Computed values

At the GGA-PBEsol level, BaAlSnH (P3m1, No. 156) shows a G_H of 33.74 GPa, a Hill Young's modulus E_H of 80.32 GPa, an elastic stiffness c11 of 114.7 GPa, an elastic stiffness c12 of 26.76 GPa and an elastic stiffness c13 of 22.27 GPa.
According to GGA-PBEsol, Ba₂AsCl (R3̄m, No. 166) has a G_H of 16.23 GPa, a Hill Young's modulus E_H of 40.89 GPa, an elastic stiffness c11 of 56.93 GPa, an elastic stiffness c12 of 18.88 GPa and an elastic stiffness c13 of 19.80 GPa.
According to GGA-PBEsol, Ba₃CaS₄ (Cmmm, No. 65) has a G_H of 27.80 GPa, a Hill Young's modulus E_H of 70.13 GPa, a highest phonon frequency at q = 0 for the cell used in the calculation of 249.7 cm^-1, an isotropic Poisson ratio (VRH) of 0.261, a polycrystalline P-wave velocity of 4.584 km s⁻¹ and a transverse sound velocity v_t of the polycrystalline aggregate of 2.606 km s⁻¹.
At the MACE-MPA-0 (machine-learned potential) level, Rh7Co (Fm-3m) (remark: not the ground state) shows a G_H of 146.8 GPa, a Hill Young's modulus E_H of 374.1 GPa, an elastic stiffness c11 of 416.5 GPa, an elastic stiffness c12 of 206.2 GPa, an elastic stiffness c44 of 183.5 GPa and an isotropic Poisson ratio (VRH) of 0.274.
According to PET-OMAD-S (machine-learned potential), B2 InPd has a G_H of 35.70 GPa, a Hill Young's modulus E_H of 97.89 GPa, an elastic stiffness c11 of 149.7 GPa, an elastic stiffness c12 of 114.8 GPa, an elastic stiffness c44 of 57.46 GPa and a highest phonon frequency at q = 0 for the cell used in the calculation of 174.7 cm^-1.
According to PET-OMAD-S (machine-learned potential), B33 HfPt (Cmcm, No. 63) has a G_H of 62.37 GPa, a Hill Young's modulus E_H of 167.8 GPa, an isotropic Poisson ratio (VRH) of 0.346, a polycrystalline P-wave velocity of 3.946 km s⁻¹, a transverse sound velocity v_t of the polycrystalline aggregate of 1.917 km s⁻¹ and a Debye temperature Θ_D from the average sound velocity of 243.5 K.
According to PET-OMat-S (machine-learned potential), La₄Pt₂Si₅Ge (Fmm2, No. 42) has a G_H of 51.08 GPa, a Hill Young's modulus E_H of 128.5 GPa, a highest phonon frequency at q = 0 for the cell used in the calculation of 393.5 cm^-1, a ΔE_mix vs. Pmm2 La₂PtGe₃ and Pmm2 La₂PtSi₃ of -3.910 meV per atom, an isotropic Poisson ratio (VRH) of 0.257 and a polycrystalline P-wave velocity of 4.663 km s⁻¹.
According to SevenNet-l3i5 (machine-learned potential), Hg2CuTi-type Ti₂CoSi has a G_H of 21.11 GPa, a Hill Young's modulus E_H of 60.30 GPa, an elastic stiffness c11 of 149.5 GPa, an elastic stiffness c12 of 135.4 GPa, an elastic stiffness c44 of 42.17 GPa and an isotropic Poisson ratio (VRH) of 0.428.
At the PET-OMAD-S (machine-learned potential) level, Y₆Zn₄InGa (C2/m, No. 12) shows a G_H of 29.93 GPa, a Hill Young's modulus E_H of 77.15 GPa, an isotropic Poisson ratio (VRH) of 0.289, a polycrystalline P-wave velocity of 4.089 km s⁻¹, a transverse sound velocity v_t of the polycrystalline aggregate of 2.228 km s⁻¹ and a Debye temperature Θ_D from the average sound velocity of 262.1 K.
At the PET-OMat-S (machine-learned potential) level, Hg₃In₃As₂PSe₃ (Cm, No. 8) shows a G_H of 20.28 GPa, a Hill Young's modulus E_H of 52.84 GPa, a highest phonon frequency at q = 0 for the cell used in the calculation of 292.6 cm^-1, a ΔE_mix vs. R3m HgInAsSe and R3m HgInPSe of 0.296 meV per atom, an isotropic Poisson ratio (VRH) of 0.303 and a polycrystalline P-wave velocity of 3.356 km s⁻¹.
At the GGA-PBEsol level, TaHfMoP₃ (R3, No. 146) shows a G_H of 128.2 GPa, a Hill Young's modulus E_H of 316.0 GPa, an elastic stiffness c11 of 291.9 GPa, an elastic stiffness c12 of 104.8 GPa, an elastic stiffness c13 of 151.3 GPa and an elastic stiffness c33 of 418.1 GPa.
At the LDA level, CdAlBiS (R3m, No. 160) shows a G_H of 20.67 GPa, a Hill Young's modulus E_H of 54.87 GPa, an elastic stiffness c11 of 85.73 GPa, an elastic stiffness c12 of 39.48 GPa, an elastic stiffness c13 of 32.46 GPa and an elastic stiffness c33 of 95.85 GPa.
At the PET-OMat-S (machine-learned potential) level, HfZrSi (P4/nmm, No. 129) shows a G_H of 39.12 GPa, a Hill Young's modulus E_H of 106.2 GPa, an elastic stiffness c11 of 146.9 GPa, an elastic stiffness c12 of 136.7 GPa, an elastic stiffness c13 of 75.87 GPa and an elastic stiffness c33 of 252.0 GPa.
According to PET-OMAD-S (machine-learned potential), Ta₂WAl (P4/mmm, No. 123) has a G_H of 81.62 GPa, a Hill Young's modulus E_H of 214.9 GPa, an elastic stiffness c11 of 272.2 GPa, an elastic stiffness c12 of 176.2 GPa, an elastic stiffness c13 of 143.5 GPa and an elastic stiffness c33 of 288.3 GPa.
According to PET-MAD-S 1.6 (machine-learned potential), Ta₄WMo (P4/mmm, No. 123) has a G_H of 67.33 GPa, a Hill Young's modulus E_H of 177.8 GPa, an elastic stiffness c11 of 248.4 GPa, an elastic stiffness c12 of 124.3 GPa, an elastic stiffness c13 of 125.9 GPa and an elastic stiffness c33 of 233.4 GPa.
According to PET-OMat-S (machine-learned potential), CaPb₄S₅ (I4/m, No. 87) has a G_H of 28.23 GPa, a Hill Young's modulus E_H of 71.94 GPa, an elastic stiffness c11 of 110.5 GPa, an elastic stiffness c12 of 29.98 GPa, an elastic stiffness c13 of 17.72 GPa and an elastic stiffness c33 of 126.2 GPa.
According to PET-OMat-S (machine-learned potential), Ti₂V₂C₃ (I4/mmm, No. 139) has a G_H of 140.7 GPa, a Hill Young's modulus E_H of 351.1 GPa, an elastic stiffness c11 of 478.2 GPa, an elastic stiffness c12 of 120.5 GPa, an elastic stiffness c13 of 106.9 GPa and an elastic stiffness c33 of 465.7 GPa.
At the PBEsol+D3 level, BaSiF6 (Fm-3m) shows a G_H of 15.12 GPa, a Hill Young's modulus E_H of 41.16 GPa, an elastic stiffness c11 of 129.6 GPa, an elastic stiffness c12 of 9.20 GPa and an elastic stiffness c44 of 2.78 GPa.
According to PET-OMat-S (machine-learned potential), Nb₃Co₂Al₃ (P6̄2m, No. 189) has a G_H of 41.61 GPa, a Hill Young's modulus E_H of 114.6 GPa, an elastic stiffness c11 of 229.9 GPa, an elastic stiffness c12 of 97.08 GPa, an elastic stiffness c13 of 140.4 GPa and an elastic stiffness c33 of 177.8 GPa.
According to rVV10, LaHAt₂ (P6₃/mmc, No. 194) has a G_H of 14.61 GPa, a Hill Young's modulus E_H of 36.95 GPa, an elastic stiffness c11 of 64.41 GPa, an elastic stiffness c12 of 18.28 GPa and an elastic stiffness c13 of 11.18 GPa.
According to PET-OMat-S+D3(BJ) (machine-learned potential), RbLiSe (P6̄m2, No. 187) has a G_H of 15.77 GPa, a Hill Young's modulus E_H of 38.78 GPa, an elastic stiffness c11 of 51.49 GPa, an elastic stiffness c12 of 17.28 GPa, an elastic stiffness c13 of 9.53 GPa and an elastic stiffness c33 of 41.94 GPa.
At the GGA-PBEsol level, ilmenite-type SnTiO₃ shows a G_H of 25.05 GPa, a Hill Young's modulus E_H of 61.48 GPa, an elastic stiffness c11 of 172.4 GPa, an elastic stiffness c12 of 55.46 GPa and an elastic stiffness c13 of 8.55 GPa.
At the GGA-PBEsol level, YInCu2O4 (R-3m) (1 + 1 superlattice) shows a G_H of 34.29 GPa, a Hill Young's modulus E_H of 94.64 GPa, an elastic stiffness c11 of 180.8 GPa, an elastic stiffness c12 of 76.02 GPa, an elastic stiffness c13 of 102.7 GPa and an elastic stiffness c33 of 309.7 GPa.
According to MACE-MPA-0+D3(BJ) (machine-learned potential), LiScNiPb (F-43m) has a G_H of 68.62 GPa, a Hill Young's modulus E_H of 169.5 GPa, an elastic stiffness c11 of 168.8 GPa, an elastic stiffness c12 of 75.43 GPa, an elastic stiffness c44 of 88.82 GPa and an isotropic Poisson ratio (VRH) of 0.235.
According to PET-OMat-S (machine-learned potential), Nb₂RuNi (P4/mmm, No. 123) has a G_H of 55.86 GPa, a Hill Young's modulus E_H of 153.5 GPa, an elastic stiffness c11 of 227.4 GPa, an elastic stiffness c12 of 188.7 GPa, an elastic stiffness c13 of 180.1 GPa and an elastic stiffness c33 of 291.8 GPa.
According to SevenNet-l3i5 (machine-learned potential), Cd₃Zn₂S₄Te (Imm2, No. 44) has a G_H of 17.86 GPa, a Hill Young's modulus E_H of 48.20 GPa, a highest phonon frequency at q = 0 for the cell used in the calculation of 285.0 cm^-1, an isotropic Poisson ratio (VRH) of 0.349, a polycrystalline P-wave velocity of 4.022 km s⁻¹ and a transverse sound velocity v_t of the polycrystalline aggregate of 1.937 km s⁻¹.
According to PET-OMAD-S (machine-learned potential), In₃GaAlSb₅ (R3m, No. 160) has a G_H of 23.71 GPa, a Hill Young's modulus E_H of 60.76 GPa, an elastic stiffness c11 of 82.26 GPa, an elastic stiffness c12 of 30.53 GPa, an elastic stiffness c13 of 25.69 GPa and an elastic stiffness c33 of 88.58 GPa.
According to PET-OMAD-S (machine-learned potential), BaLa₃Pd (Pm3̄m, No. 221) has a G_H of 14.38 GPa, a Hill Young's modulus E_H of 38.37 GPa, an elastic stiffness c11 of 96.07 GPa, an elastic stiffness c12 of 9.83 GPa, an elastic stiffness c44 of 5.38 GPa and an isotropic Poisson ratio (VRH) of 0.334.
According to PET-OMAD-S (machine-learned potential), Ru₅Pt₃ (P6̄m2, No. 187) has a G_H of 93.70 GPa, a Hill Young's modulus E_H of 254.4 GPa, an elastic stiffness c11 of 509.6 GPa, an elastic stiffness c12 of 205.2 GPa, an elastic stiffness c13 of 192.6 GPa and an elastic stiffness c33 of 482.1 GPa.
At the PET-OMat-S (machine-learned potential) level, ZrNiGe half-Heusler shows a G_H of 76.59 GPa, a Hill Young's modulus E_H of 194.2 GPa, an elastic stiffness c11 of 249.3 GPa, an elastic stiffness c12 of 84.03 GPa, an elastic stiffness c44 of 72.81 GPa and an isotropic Poisson ratio (VRH) of 0.267.
At the MACE-MPA-0 (machine-learned potential) level, ZrTaRu₂ (Fm3̄m, No. 225) shows a G_H of 37.39 GPa, a Hill Young's modulus E_H of 105.2 GPa, an elastic stiffness c11 of 228.2 GPa, an elastic stiffness c12 of 168.3 GPa, an elastic stiffness c44 of 43.38 GPa and an isotropic Poisson ratio (VRH) of 0.407.
At the PET-OMat-S (machine-learned potential) level, MgLi₂SnSSe₃ (Cm, No. 8) shows a G_H of 14.69 GPa, a Hill Young's modulus E_H of 38.45 GPa, an isotropic Poisson ratio (VRH) of 0.309, a polycrystalline P-wave velocity of 3.894 km s⁻¹, a transverse sound velocity v_t of the polycrystalline aggregate of 2.047 km s⁻¹ and a Debye temperature Θ_D from the average sound velocity of 232.4 K.